| Compound | Case | Method | Remark | Result |
|---|---|---|---|---|
| a-In-Ga-O (In:Ga = 2:1) containing an H_i defect | sample #4, 180 atoms | HSE06 (relaxed in HSE06) + transition-state theory with r2SCAN prefactors | a learned potential made the glass; the activation energy is too high, to judge by measurements | common logarithm of the defect's diffusion coefficient in cm² s⁻¹, charge state +1, 100 °C -17.1; common logarithm of the defect's diffusion coefficient in cm² s⁻¹, charge state +1, 200 °C -14.0 |
| interstitial H in amorphous In2O3 (in cells of 150 atoms) | sample #3, 150 atoms | DD-PBE0 + transition-state theory with r2SCAN prefactors | a learned potential made the glass; the activation energy is too high, to judge by measurements on In-Ga-Zn oxides | common logarithm of the defect's diffusion coefficient in cm² s⁻¹, charge state +1, 100 °C -17.6; common logarithm of the defect's diffusion coefficient in cm² s⁻¹, charge state +1, 200 °C -14.4; common logarithm of the defect's diffusion coefficient in cm² s⁻¹, charge state +1, 300 °C -12.4; common logarithm of the defect's diffusion coefficient in cm² s⁻¹, charge state +1, 400 °C -11.0 |
| H interstitial in 3:1:2 (In:W:Zn) amorphous In-W-Zn oxide | mean of the samples | r2SCAN + transition-state theory | a learned potential made the glass; the activation energy is too high, to judge by measurements on In-Ga-Zn oxides | common logarithm of the defect's diffusion coefficient in cm² s⁻¹, charge state +1, 100 °C -17.9; common logarithm of the defect's diffusion coefficient in cm² s⁻¹, charge state +1, 200 °C -14.6; common logarithm of the defect's diffusion coefficient in cm² s⁻¹, charge state +1, 300 °C -12.4; common logarithm of the defect's diffusion coefficient in cm² s⁻¹, charge state +1, 400 °C -10.8 |
| interstitial H in amorphous In-Ge oxide (In:Ge = 5:1) | 155-atom sample no. 6 | HSE06 + transition-state theory with r2SCAN prefactors | a learned potential made the glass; the activation energy is too high, to judge by measurements on In-Ga-Zn oxides | common logarithm of the defect's diffusion coefficient in cm² s⁻¹, charge state +1, 100 °C -15.7; common logarithm of the defect's diffusion coefficient in cm² s⁻¹, charge state +1, 200 °C -12.7; common logarithm of the defect's diffusion coefficient in cm² s⁻¹, charge state +1, 300 °C -10.9; common logarithm of the defect's diffusion coefficient in cm² s⁻¹, charge state +1, 400 °C -9.7 |
| vacant O site in amorphous In–Ga–Zn oxide (In:Ga:Zn = 3:1:1) | mean of the samples | HSE06 + transition-state theory with r2SCAN prefactors | a learned potential made the glass; not checked against measurements | lg(D / cm² s⁻¹) at 100 °C, Fermi level at E_C, with trapping at charge 0 -19.7 |
| H interstitial in 3:1:2 (In:Si:Zn) amorphous In-Si-Zn oxide | sample #3, 145 atoms | HISS + transition-state theory with r2SCAN prefactors | a learned potential made the glass; the activation energy is too high, to judge by measurements on In-Ga-Zn oxides | common logarithm of the defect's diffusion coefficient in cm² s⁻¹, charge state +1, 100 °C -17.3; common logarithm of the defect's diffusion coefficient in cm² s⁻¹, charge state +1, 200 °C -14.1; common logarithm of the defect's diffusion coefficient in cm² s⁻¹, charge state +1, 300 °C -12.0; common logarithm of the defect's diffusion coefficient in cm² s⁻¹, charge state +1, 400 °C -10.5 |
| H interstitial in 1:2:1 (In:Ga:Zn) amorphous In-Ga-Zn oxide | mean of the samples | HISS + transition-state theory with r2SCAN prefactors | a learned potential made the glass; the activation energy is too high, to judge by measurements | lg(D / cm² s⁻¹) at 100 °C, Fermi level at E_C, with trapping at charge -1 -19.6; lg(D / cm² s⁻¹) at 200 °C, Fermi level at E_C, with trapping at charge -1 -15.8; lg(D / cm² s⁻¹) at 300 °C, Fermi level at E_C, with trapping at charge -1 -13.3; lg(D / cm² s⁻¹) at 400 °C, Fermi level at E_C, with trapping at charge -1 -11.6 |
| a-Ga-Zn-O (Ga:Zn = 1:2) containing an H_i defect | sample #3, 156 atoms | HSE06 (relaxed in HSE06) + transition-state theory with r2SCAN prefactors | a learned potential made the glass; the activation energy is too high, to judge by measurements | common logarithm of the defect's diffusion coefficient in cm² s⁻¹, charge state +1, 100 °C -18.1 |
| O-site vacancy in a low-density amorphous InGaZnO₄ model (4.75 g/cm³) | sample #8, 168 atoms | r2SCAN + transition-state theory | a learned potential made the glass; not checked against measurements; corrected for the glass's own relaxation; a lower path may be missing | common logarithm of the defect's diffusion coefficient in cm² s⁻¹, charge state +2, 100 °C -20.0; common logarithm of the defect's diffusion coefficient in cm² s⁻¹, charge state +2, 200 °C -16.3; common logarithm of the defect's diffusion coefficient in cm² s⁻¹, charge state +2, 300 °C -13.9; common logarithm of the defect's diffusion coefficient in cm² s⁻¹, charge state +2, 400 °C -12.3 |
| a-In-Ga-O (In:Ga = 1:1) containing an H_i defect | sample #4, 180 atoms | HSE06 (relaxed in HSE06) + transition-state theory with r2SCAN prefactors | a learned potential made the glass; the activation energy is too high, to judge by measurements | lg(D / cm² s⁻¹) at 100 °C, Fermi level at E_C, with trapping at charge -1 -17.9; lg(D / cm² s⁻¹) at 200 °C, Fermi level at E_C, with trapping at charge -1 -14.4 |
| O-vacancy defect in an a-In-Zn-O film composition of In:Zn = 1:3 (atomic) | mean of the samples | r2SCAN + transition-state theory | a learned potential made the glass; not checked against measurements | lg(D / cm² s⁻¹) at 100 °C, Fermi level at E_C, with trapping at charge 0 -18.9; lg(D / cm² s⁻¹) at 200 °C, Fermi level at E_C, with trapping at charge 0 -15.1; lg(D / cm² s⁻¹) at 300 °C, Fermi level at E_C, with trapping at charge 0 -12.7; lg(D / cm² s⁻¹) at 400 °C, Fermi level at E_C, with trapping at charge 0 -11.1 |
| a-Ga-Zn-O (Ga:Zn = 1:5) containing an H_i defect | sample #7, 150 atoms | r2SCAN + transition-state theory | a learned potential made the glass; the activation energy is too high, to judge by measurements | common logarithm of the defect's diffusion coefficient in cm² s⁻¹, charge state +1, 100 °C -17.4; common logarithm of the defect's diffusion coefficient in cm² s⁻¹, charge state +1, 200 °C -13.9; common logarithm of the defect's diffusion coefficient in cm² s⁻¹, charge state +1, 300 °C -11.7; common logarithm of the defect's diffusion coefficient in cm² s⁻¹, charge state +1, 400 °C -10.1 |
| vacant O site in amorphous In–Ga–Zn oxide (In:Ga:Zn = 1:1:2) | sample #4, 162 atoms | HSE06 (relaxed in HSE06) + transition-state theory with r2SCAN prefactors | a learned potential made the glass; not checked against measurements; corrected for the glass's own relaxation | common logarithm of the defect's diffusion coefficient in cm² s⁻¹, charge state +2, 100 °C -17.9; common logarithm of the defect's diffusion coefficient in cm² s⁻¹, charge state +2, 200 °C -14.6; common logarithm of the defect's diffusion coefficient in cm² s⁻¹, charge state +2, 300 °C -12.4; common logarithm of the defect's diffusion coefficient in cm² s⁻¹, charge state +2, 400 °C -10.8 |
| H_i in amorphous SnO₂ | mean of the samples | HISS + transition-state theory with r2SCAN prefactors | a learned potential made the glass; the activation energy is too high, to judge by measurements on In-Ga-Zn oxides | common logarithm of the defect's diffusion coefficient in cm² s⁻¹, charge state +1, 100 °C -19.8; common logarithm of the defect's diffusion coefficient in cm² s⁻¹, charge state +1, 200 °C -16.0; common logarithm of the defect's diffusion coefficient in cm² s⁻¹, charge state +1, 300 °C -13.5; common logarithm of the defect's diffusion coefficient in cm² s⁻¹, charge state +1, 400 °C -11.8 |